| Compound | Space group | Case | Theory | Surface energy [J/m^2] |
|---|---|---|---|---|
| YRu2Ge2 | I4/mmm, #139 | (100) face, 4.2 Å film | r²SCAN | 1.93 |